[r²SCAN+rVV10] amorphous Si79N16H5 at 2.418 g/cm³ (remark: a learned potential made the glass): p = 0.3 GPa
[r²SCAN+rVV10] melt-quenched amorphous Si-C (21 at.% C, balance Si, density 2.414 g/cm³) (remark: a learned potential made the glass): p = -3.6 GPa
[r²SCAN+rVV10] amorphous B80Si11N9 at 1.850 g/cm³ (remark: a learned potential made the glass): p = -4.6 GPa
[r²SCAN+rVV10] melt-quenched amorphous Si-N (44 at.% N, balance Si, density 2.608 g/cm³) (remark: a learned potential made the glass): p = -3.6 GPa
[r²SCAN+rVV10] melt-quenched amorphous silicon-carbon-nitrogen-hydrogen (81 at.% Si, 5 at.% C, 7 at.% N and 7 at.% H, density 2.258 g/cm³) (remark: a learned potential made the glass): p = -1.2 GPa
[r²SCAN+rVV10] melt-quenched amorphous carbon-hydrogen (73 at.% C and 27 at.% H, density 2.521 g/cm³) (remark: a learned potential made the glass; the glass is under strong stress): p = 15.5 GPa
[r²SCAN+rVV10] melt-quenched amorphous Si-N (5 at.% N, balance Si, density 2.368 g/cm³) (remark: a learned potential made the glass): p = 0.8 GPa
[r²SCAN+rVV10] amorphous Si85C15 at 2.364 g/cm³ (remark: a learned potential made the glass): p = -2.8 GPa